{"formula": "Sn6Rh4La", "sg": "I-42m", "xc": "r2SCAN", "reflectance at a wavelength of 450 nm [%]": 51, "reflectance at a wavelength of 550 nm [%]": 52, "reflectance at a wavelength of 633 nm [%]": 50, "reflectance at a wavelength of 650 nm [%]": 50}
{"formula": "FeNa2O3", "sg": "C2/m", "xc": "r2SCAN+U", "ΔE_f [eV/atom]": -1.6}